Calculated properties

LaPd6Ge4 (P-6m2)
functional: DFT (r2SCAN)
occupation n_5d per La atom: 2.2
occupied La 5d band centre relative to EF: -2.93 eV
occupation n_4f per La atom: 0.2
occupied La 4f band centre relative to EF: -2.43 eV
occupation n_4d per Pd atom: 9.3
occupied Pd 4d band centre relative to EF: -3.69 eV